{"formula": "LiEuOSe", "sg": "P4/nmm", "xc": "r2SCAN meta-GGA", "remark": "the magnetic order is undecided", "net magnetic moment μ [Bohr magnetons per atom]": 1.50}
{"formula": "K₂AuP", "sg": "Cmcm", "xc": "HSE06 hybrid DFT", "net magnetic moment μ [Bohr magnetons per atom]": 0.00}
{"formula": "Ti₂RuIr₂Sn₂", "sg": "R3m", "xc": "GGA-PBE", "net magnetic moment μ [Bohr magnetons per atom]": 0.00}
{"formula": "IrPb₂", "sg": "Fm3̄m", "xc": "r2SCAN meta-GGA", "net magnetic moment μ [Bohr magnetons per atom]": 0.00}
{"formula": "Nb₆Ni₇Ga₆", "sg": "P4̄m2", "xc": "GGA-PBE", "net magnetic moment μ [Bohr magnetons per atom]": 0.00}
{"formula": "Mg₂Al", "sg": "P6̄2m", "xc": "r2SCAN meta-GGA", "net magnetic moment μ [Bohr magnetons per atom]": 0.00}
{"formula": "H₂SiO", "sg": "P2₁/m", "xc": "r2SCAN meta-GGA", "net magnetic moment μ [Bohr magnetons per atom]": 0.00}
{"formula": "Th₂PaTc₂", "sg": "R3̄", "xc": "r2SCAN meta-GGA", "net magnetic moment μ [Bohr magnetons per atom]": 0.00}
{"formula": "RhNbI₇", "sg": "C2/m", "xc": "r2SCAN+rVV10", "net magnetic moment μ [Bohr magnetons per atom]": 0.00}
{"formula": "TaI₅", "sg": "C2/m", "xc": "r2SCAN+rVV10", "net magnetic moment μ [Bohr magnetons per atom]": 0.00}
{"formula": "ZrCo2Be", "sg": "R-3m", "xc": "GGA-PBE", "net magnetic moment μ [Bohr magnetons per atom]": 0.00}
{"formula": "BiInO₃", "sg": "Pnma", "xc": "HSE06+D3", "net magnetic moment μ [Bohr magnetons per atom]": 0.00}